Simulation summary

| Compound | Symmetry | System | Method | Remark | Result |
|---|---|---|---|---|---|
| gas-phase reaction SiH3(NiPr2) → SiH2 + HNiPr2 | - | - | PBE0-D3(BJ) | not checked against measurements | enthalpy change of the reaction at 298 K 270.8 kJ/mol; entropy of reaction at 298 K and 1 bar 161 J/(mol K) |
| an O vacancy in amorphous InGaZnO4 of low density (4.75 g/cm³) | - | 168-atom sample no. 4, Fermi level at the conduction band minimum, against ½O2 | HISS | a learned potential made the glass; not checked against measurements | E_f at the most stable site (q = +2) 3.54 eV |
| α-quartz silica | - | Al incorporated on the Si sublattice neighboring F in an interstitial position, charge +1, spin 1/2, about C1 symmetry, nucleus: O with 2 Si at 1.59 to 1.63 Å, 2.62 Å from the atom with the most spin | r2SCAN on HSE06 geometries | a lower, rearranged state exists; HSE06, which gave the structure, may spread the hole too far | oxygen-17 quadrupole coupling constant (QCC) -4.94 MHz; integrated spin magnetization in the atom's Voronoi volume 0.026 electrons |
| Al2O3 | R-3c | cleavage on the (10-10) plane, corundum-type structure, cut between atomic planes 1.15 Å apart, with O outermost on both sides | r2SCAN | on a k-mesh that may miss the band edges | calculated Eg with the two halves rigidly pulled apart by 1.05 Å 3.80 eV; calculated Eg with the two halves rigidly pulled apart by 1.4 Å 2.92 eV; calculated Eg with the two halves rigidly pulled apart by 1.9 Å 2.10 eV; calculated Eg with the two halves rigidly pulled apart by 2.6 Å 1.58 eV; calculated Eg with the two halves rigidly pulled apart by 3.6 Å 1.42 eV |
| gas-phase reaction Rh(MeCp)(C2H4)2 + H2 → RhH(C2H4)2 + MeCpH | - | - | ωB97M-V//PBE0-D3(BJ) | not checked against measurements; oxidative addition wasn't searched | single-step enthalpy of the transition state relative to separated reactants at 298 K 173.5 kJ/mol; Δ‡G (one step, 298 K, 1 bar, from separated reactants) 207 kJ/mol; Δ‡G (one step, 500 K, 1 bar, from separated reactants) 231 kJ/mol; Δ‡G (one step, 700 K, 1 bar, from separated reactants) 256 kJ/mol |
| perovskite SrTiO3 with 1 Ga for Ti and 1 interstitial H in 8 formula units | - | lowest arrangement found, stress-free, space group Pm, pseudocubic axes a ≤ b ≤ c, single domain at 0 K and fixed strain | r2SCAN+rVV10 with PBEsol's Born charges and ε∞ | this method missed its lab check; a very soft mode makes the permittivity uncertain along one axis; functionals disagree over twofold along one direction; functionals disagree on whether it's polar; the cell is polar, so this may be a frozen ferroelectric's response; its symmetry isn't settled; omits the quantum motion that keeps real SrTiO3 non-polar | minimum eigenvalue of the total (electronic + ionic) dielectric tensor 104; intermediate principal static dielectric constant 120; static relative permittivity εr (maximum principal value) 4880 |
| Mn diffusion along the coincidence interface of Cu(111) with Si-terminated 3C-SiC(111) | - | periodic interface cell with 13:9 surface cells, 13.9° between the lattices, SiC strain -1.4% × -1.4% | RPBE | the same calculation in r2SCAN missed its lab check; an idealized interface | substitutional Mn energy relative to the most stable Mn site there 0.00 eV; energy of the Mn–vacancy pair on the Cu lattice sites above the Mn ground-state configuration there 0.85 eV |
| diamond (carbon) | - | Zn on a lattice site, 1 × 10^20 defects per cm^3, each with charge +1 and 3 unpaired electrons, no phonon scattering by free carriers | HSE06 (partly with r2SCAN force constants) + T-matrix and Boltzmann transport | the same calculation in r2SCAN missed its lab check on dopants that give free carriers; leaves out scattering by the defect's spin or reorientation; from a small supercell, whose images affect the defect strongly | phonon thermal conductivity at 300 K with the defect's mass mismatch but unchanged force constants 694 W/(m K); LTC at 300 K with the defect modelled solely by changes in interatomic force constants 937 W/(m K) |